Computed values

We ran r²SCAN on a H interstitial defect (Hᵢ) in monoclinic Ti₂V₃C₄ (space group C2/m, no. 12) and found that its H binding energy (one added atom) is 0.54 eV, its relaxation volume of one H interstitial is 0.3 Å³ and its change in the cell's net magnetic moment due to a single hydrogen interstitial is 0.00 Bohr magnetons. We ran r²SCAN on a H interstitial defect (Hᵢ) in rhombohedral HfTiN₂ (space group R-3m, no. 166) and found that its H binding energy (one added atom) is -1.82 eV, its relaxation volume of one H interstitial is 2.8 Å³ and its change in the cell's net magnetic moment due to a single hydrogen interstitial is 0.00 Bohr magnetons. We ran LDA on a H interstitial defect (Hᵢ) in cubic NiP₂ (space group Pa-3, no. 205) and found that its H binding energy (one added atom) is -0.71 eV, its relaxation volume of one H interstitial is 3.5 Å³ and its change in the cell's net magnetic moment due to a single hydrogen interstitial is 0.00 Bohr magnetons. We ran r2SCAN+rVV10 on a H interstitial defect (Hᵢ) in trigonal GaAl₂As₃ (space group P3m1, no. 156) and found that its H binding energy (one added atom) is -1.93 eV, its relaxation volume of one H interstitial is -0.2 Å³ and its change in the cell's net magnetic moment due to a single hydrogen interstitial is 0.00 Bohr magnetons. When interstitial H in TaV3C (space group Pnma) is calculated with r²SCAN, the H binding energy (one added atom) is 0.52 eV, the relaxation volume of one H interstitial is 1.9 Å³ and the change in the cell's net magnetic moment due to a single hydrogen interstitial is 0.00 Bohr magnetons. When a H interstitial defect (Hᵢ) in cubic Zr₂₇C₂₆ (space group Fm-3m, no. 225) is calculated with r²SCAN, the H binding energy (one added atom) is 1.04 eV, the relaxation volume of one H interstitial is -0.3 Å³ and the change in the cell's net magnetic moment due to a single hydrogen interstitial is 0.00 Bohr magnetons. We ran revTPSS on interstitial H in Au3GaAl8 (space group Pm-3m) (remark: in a cell of 12 atoms) and found that its H binding energy (one added atom) is -1.08 eV and its relaxation volume of one H interstitial is 7.4 Å³. We ran r²SCAN on a H interstitial defect (Hᵢ) in tetragonal MgTaN₂ (space group I4₁/amd, no. 141) and found that its H binding energy (one added atom) is -1.85 eV, its relaxation volume of one H interstitial is 4.3 Å³ and its change in the cell's net magnetic moment due to a single hydrogen interstitial is 0.00 Bohr magnetons. We ran r²SCAN on a H interstitial defect (Hᵢ) in trigonal Ni₂BeSi₂ (space group P-3m1, no. 164) and found that its H binding energy (one added atom) is -1.31 eV, its relaxation volume of one H interstitial is 2.7 Å³ and its change in the cell's net magnetic moment due to a single hydrogen interstitial is 0.00 Bohr magnetons. We ran r²SCAN on a H interstitial defect (Hᵢ) in cubic TlPb₃Te₄ (space group Pm-3m, no. 221) and found that its H binding energy (one added atom) is -0.48 eV, its relaxation volume of one H interstitial is 22.1 Å³ and its change in the cell's net magnetic moment due to a single hydrogen interstitial is 0.00 Bohr magnetons. We ran r²SCAN on a H interstitial defect (Hᵢ) in trigonal Hf₃TaFe₈ (space group P3m1, no. 156) (remark: in a cell of 12 atoms) and found that its H binding energy (one added atom) is -0.02 eV and its relaxation volume of one H interstitial is 3.2 Å³. When a H interstitial defect (Hᵢ) in rhombohedral Y₂Co₃Ni (space group R-3m, no. 166) is calculated with r²SCAN, the H binding energy (one added atom) is 0.11 eV, the relaxation volume of one H interstitial is 4.2 Å³, the change in the cell's net magnetic moment due to a single hydrogen interstitial is -0.29 Bohr magnetons and the net magnetic moment reduction caused by one added H atom is 0.29 Bohr magnetons. When interstitial H in BaMo3Te3 (space group P63/m) is calculated with r2SCAN+rVV10, the H binding energy (one added atom) is -0.32 eV, the relaxation volume of one H interstitial is 5.0 Å³ and the change in the cell's net magnetic moment due to a single hydrogen interstitial is 0.00 Bohr magnetons. When a H interstitial defect (Hᵢ) in tetragonal NiPd₂Pt₂ (space group P4/mmm, no. 123) is calculated with r²SCAN, the H binding energy (one added atom) is 0.03 eV, the relaxation volume of one H interstitial is 3.6 Å³, the change in the cell's net magnetic moment due to a single hydrogen interstitial is -0.87 Bohr magnetons and the net magnetic moment reduction caused by one added H atom is 0.87 Bohr magnetons. We ran r²SCAN on a H interstitial defect (Hᵢ) in tetragonal Nb₂MoGe (space group P4₂/mmc, no. 131) (remark: in a cell of 8 atoms) and found that its H binding energy (one added atom) is -0.02 eV and its relaxation volume of one H interstitial is 3.3 Å³. When a H interstitial defect (Hᵢ) in tetragonal Sc₈RuPd₅Cu₂ (space group P4/nmm, no. 129) is calculated with r²SCAN, the H binding energy (one added atom) is 1.10 eV, the relaxation volume of one H interstitial is -0.3 Å³ and the change in the cell's net magnetic moment due to a single hydrogen interstitial is 0.95 Bohr magnetons. We ran r²SCAN on a H interstitial defect (Hᵢ) in cubic MoTc₂Be (space group Fm-3m, no. 225) and found that its H binding energy (one added atom) is -0.22 eV, its relaxation volume of one H interstitial is 2.4 Å³ and its change in the cell's net magnetic moment due to a single hydrogen interstitial is 0.00 Bohr magnetons. We ran r²SCAN on a H interstitial defect (Hᵢ) in tetragonal Nb₄N₃ (remark: in a cell of 14 atoms) and found that its H binding energy (one added atom) is 0.38 eV and its relaxation volume of one H interstitial is 0.6 Å³. When interstitial H in GdLuO3 (space group Pnma) is calculated with r²SCAN, the H binding energy (one added atom) is -2.42 eV, the relaxation volume of one H interstitial is 5.8 Å³ and the change in the cell's net magnetic moment due to a single hydrogen interstitial is 1 Bohr magnetons. We ran r2SCAN+rVV10 on a H interstitial defect (Hᵢ) in tetragonal ZrTe₄ (space group P4/mcc, no. 124) and found that its H binding energy (one added atom) is -0.81 eV, its relaxation volume of one H interstitial is 2.2 Å³ and its change in the cell's net magnetic moment due to a single hydrogen interstitial is 0.00 Bohr magnetons. We ran r2SCAN+U on a H interstitial defect (Hᵢ) in cubic MgMo₂O₄ (space group Fd-3m, no. 227) and found that its H binding energy (one added atom) is -2.37 eV, its relaxation volume of one H interstitial is 1.8 Å³ and its change in the cell's net magnetic moment due to a single hydrogen interstitial is 1 Bohr magnetons. When a H interstitial defect (Hᵢ) in cubic FeNi₂₄Ga₄Ge₃ (space group Pm-3m, no. 221) is calculated with r²SCAN, the H binding energy (one added atom) is 0.20 eV, the relaxation volume of one H interstitial is 1.8 Å³, the change in the cell's net magnetic moment due to a single hydrogen interstitial is -1.03 Bohr magnetons and the net magnetic moment reduction caused by one added H atom is 1.03 Bohr magnetons. When a H interstitial defect (Hᵢ) in half-Heusler TiCoSb (space group F-43m, no. 216) is calculated with r²SCAN, the H binding energy (one added atom) is -1.30 eV, the relaxation volume of one H interstitial is 3.5 Å³ and the change in the cell's net magnetic moment due to a single hydrogen interstitial is 0.79 Bohr magnetons. When interstitial H in Fe2CoSi3 (space group Cmmm) is calculated with r²SCAN, the H binding energy (one added atom) is -1.57 eV, the relaxation volume of one H interstitial is 4.5 Å³ and the change in the cell's net magnetic moment due to a single hydrogen interstitial is 0.00 Bohr magnetons. When a H interstitial defect (Hᵢ) in tetragonal TaWSi₄ (space group P4/mmm, no. 123) is calculated with r²SCAN, the H binding energy (one added atom) is -0.73 eV, the relaxation volume of one H interstitial is 2.9 Å³ and the change in the cell's net magnetic moment due to a single hydrogen interstitial is 0.00 Bohr magnetons. When interstitial H in Pd3Ge2 (space group Pnma) is calculated with r²SCAN, the H binding energy (one added atom) is -0.40 eV, the relaxation volume of one H interstitial is 4.4 Å³ and the change in the cell's net magnetic moment due to a single hydrogen interstitial is 0.00 Bohr magnetons. When interstitial H in Zr2ZnGa5 (space group I4/mmm) is calculated with r²SCAN, the H binding energy (one added atom) is -0.95 eV, the relaxation volume of one H interstitial is 5.2 Å³ and the change in the cell's net magnetic moment due to a single hydrogen interstitial is 0.00 Bohr magnetons. We ran r²SCAN on a H interstitial defect (Hᵢ) in cubic Zr₈C₇ (space group Fm-3m, no. 225) and found that its H binding energy (one added atom) is 0.98 eV, its relaxation volume of one H interstitial is -0.6 Å³ and its change in the cell's net magnetic moment due to a single hydrogen interstitial is 0.00 Bohr magnetons. When interstitial H in NiSi2 (space group Fm-3m) is calculated with r²SCAN, the H binding energy (one added atom) is -1.75 eV, the relaxation volume of one H interstitial is 1.0 Å³ and the change in the cell's net magnetic moment due to a single hydrogen interstitial is 0.00 Bohr magnetons. When a H interstitial defect (Hᵢ) in tetragonal Cr₁₂FeSi₂₆ (space group I4/m, no. 87) is calculated with r²SCAN, the H binding energy (one added atom) is -1.43 eV, the relaxation volume of one H interstitial is 3.8 Å³ and the change in the cell's net magnetic moment due to a single hydrogen interstitial is 0.44 Bohr magnetons. When interstitial H in NbCoSn (space group F-43m) is calculated with r²SCAN, the H binding energy (one added atom) is -1.04 eV, the relaxation volume of one H interstitial is 3.0 Å³ and the change in the cell's net magnetic moment due to a single hydrogen interstitial is 0.00 Bohr magnetons. We ran r²SCAN on a H interstitial defect (Hᵢ) in hexagonal LiBC (space group P6₃/mmc, no. 194) and found that its H binding energy (one added atom) is -1.91 eV, its relaxation volume of one H interstitial is 2.2 Å³ and its change in the cell's net magnetic moment due to a single hydrogen interstitial is 0.96 Bohr magnetons.